DFT results

At the mBJ level, InAl₃O₆ in R-3, rhombohedral shows a calculated bandgap of 5.46 eV.